Calculated properties

Task: estimate the mBEEF result for CoGe2 [Fm-3m] (remark: doubtful: it includes the strain energy of another functional's geometry).
Answer: energy relative to the I4/mcm structure -67.41 meV/atom